Calculated properties

formula	space group	case	functional	result
Sc1 Te2 Tl1	I4/mcm	-	DFT (PBEsol)	lowest optical phonon at the zone centre (negative if imaginary) 25.94 cm⁻¹
Mo3 Re1 S8	P-6m2	(0001) biaxial strain, ε = +3%	DFT (r2SCAN)	magnetic moment 0.06 μB per atom